According to r²SCAN, the point defect Vac$_{Rh}^{0}$ (next to 2 Ni and 10 Rh) in cubic NiRh$_7$ in Fm$\bar{3}$m, #225 (32-atom host supercell) has a density of states within about 0.4 eV of the Fermi energy of 1.232 states/eV per atom, a DOS spin polarization near E$_F$ of -5.33 % and a maximum local spin moment of 1.102 μ_B.